{"formula": "y-Y2Si2O7", "case": "strained +6.75% in shear between [001] and [010]", "xc": "r2SCAN", "remark": "doubtful", "hole eff. mass (directional harmonic avg.) [m0]": 4.771}
{"formula": "BiGaCl6", "sg": "R-3", "xc": "GLLB-SC", "remark": "doubtful", "hole eff. mass (directional harmonic avg.) [m0]": 1.651}
{"formula": "C26H18Se2", "sg": "P-1", "case": "at 0.5 GPa", "xc": "LDA", "remark": "doubtful", "hole eff. mass (directional harmonic avg.) [m0]": 3.712}
{"formula": "Na2AgTlF6", "sg": "R3", "case": "under 2.5 GPa", "xc": "SG4", "remark": "doubtful", "hole eff. mass (directional harmonic avg.) [m0]": 7.646}
{"formula": "HfMnRhGe", "sg": "F-43m", "xc": "MS2", "hole eff. mass (directional harmonic avg.) [m0]": 0.313}
{"formula": "SnS2", "case": "freestanding sheet, biaxially strained in plane by -1.2%", "xc": "GLLB-SC", "hole eff. mass (directional harmonic avg.) [m0]": 0.486}
{"formula": "Ba2HFBr2", "sg": "P-4m2", "xc": "r2SCAN", "hole eff. mass (directional harmonic avg.) [m0]": 1.935}
{"formula": "BaSeI", "sg": "Immm", "xc": "HLE16", "remark": "doubtful", "hole eff. mass (directional harmonic avg.) [m0]": 8.654}
{"formula": "Pb2SSe", "sg": "P3m1", "xc": "LDA", "hole eff. mass (directional harmonic avg.) [m0]": 0.301}
{"formula": "Mg3ZnCd2S4Se2", "sg": "P1", "xc": "AM05", "hole eff. mass (directional harmonic avg.) [m0]": 0.564}
{"formula": "ferroelectric LiTaO3", "sg": "R3c", "case": "strained +2.25% in shear between [0001] and [11-20]", "xc": "LAK", "remark": "doubtful", "hole eff. mass (directional harmonic avg.) [m0]": 2.164}
{"formula": "AgSeO3", "sg": "P21/m", "xc": "r2SCAN", "remark": "doubtful", "hole eff. mass (directional harmonic avg.) [m0]": 3.268}
{"formula": "ordered Cd0.5Hg0.25Zn0.25Te", "sg": "Cm", "xc": "r2SCAN", "hole eff. mass (directional harmonic avg.) [m0]": 0.162}
{"formula": "Mg3Be2Se4Te", "sg": "R3m", "xc": "PBEsol", "hole eff. mass (directional harmonic avg.) [m0]": 0.447}
{"formula": "MgHg2Pb2Te5", "sg": "Imm2", "xc": "AM05", "hole eff. mass (directional harmonic avg.) [m0]": 0.598}
{"formula": "CsLuZnF6", "sg": "P312", "xc": "r2SCAN", "remark": "doubtful", "hole eff. mass (directional harmonic avg.) [m0]": 7.228}
{"formula": "SrZnO2", "sg": "R-3m", "case": "-2% (10-10) biaxial strain", "xc": "r2SCAN", "hole eff. mass (directional harmonic avg.) [m0]": 1.353, "energy relative to the unstrained structure [meV atom⁻¹]": 6.690, "average in-plane stress (σxx + σyy)/2 (tensile > 0) [GPa]": -2.824}
{"formula": "Sr2Ti3O8", "sg": "C2/m", "xc": "r2SCAN", "hole eff. mass (directional harmonic avg.) [m0]": 2.143}
{"formula": "GaAl3BN5", "sg": "R3m", "xc": "PBEsol", "hole eff. mass (directional harmonic avg.) [m0]": 0.668}
{"formula": "Ba3ZnAs2O", "sg": "P4/mmm", "xc": "MS-B86bl", "hole eff. mass (directional harmonic avg.) [m0]": 0.355}
{"formula": "Ca4TiN4", "sg": "P-1", "case": "uniaxial [001] strain of -3%, laterally clamped", "xc": "PBEsol", "hole eff. mass (directional harmonic avg.) [m0]": 1.316, "energy relative to the unstrained structure [meV atom⁻¹]": 6.274, "σ (uniaxial, tension positive) [GPa]": -4.156}
{"formula": "SrLiAs", "sg": "P63/mmc", "xc": "r2SCAN", "hole eff. mass (directional harmonic avg.) [m0]": 0.285}
{"formula": "C6H8O4", "sg": "P1", "case": "+3.6% biaxial strain in the (010) plane, other dimensions held", "xc": "HSE06+D3", "remark": "doubtful", "hole eff. mass (directional harmonic avg.) [m0]": 5.265}
{"formula": "Ti5Pt4NiGe5", "sg": "R3m", "case": "under 6 GPa", "xc": "revTPSS", "hole eff. mass (directional harmonic avg.) [m0]": 0.851}